First-principles data

| Crystal | Symmetry | System | Method | E_vac − EF [eV] |
|---|---|---|---|---|
| Ca2Rh3Si5 | C2/c, #15 | (111) facet | r2SCAN | 3.92 |
| Mo2Co3Si | P6_3/mmc, #194 | (11-20) facet, NM calculation | PBEsol | 4.64 |